## pristine TiN(100), surface Ti atom (bonded to 5 N, and to Cl of the adsorbate; 0.1 Å below the adsorbate-free surface's top heavy atom; one of 3 alike) beside intact adsorbed BCl3, coverage 0.86 per nm²
PBEsol ΔSCF on r2SCAN+rVV10 geometries results
remark: its lab check passed, but had no case like this; its calibration, in a metal, may not carry over
Ti 2p3/2 core-level binding energy relative to E_F (calibrated against one experimental peak): 454.79 eV

## bare C54-TiSi2(001), surface Ti atom (bonded to 7 Si, and to O and C of the adsorbate; level with the adsorbate-free surface's top heavy atom; one of 2 alike) beside intact adsorbed W(CO)6, coverage 0.64 per nm²
PBEsol ΔSCF on r2SCAN+rVV10 geometries results
remark: its lab check passed, but had no case like this; the thin slab distorts; the surface is metastable, as it has a lower form; its calibration, in a metal, may not carry over; at best metastable, as a reacted form is lower
Ti 2p3/2 core-level binding energy relative to E_F (calibrated against one experimental peak): 453.99 eV